Calculated properties

Task: estimate the r2SCANh result for BaPb₂TeO₆ in C2/m.
Answer: computed minimum direct energy gap 3.96 eV and density 7.67 g cm⁻³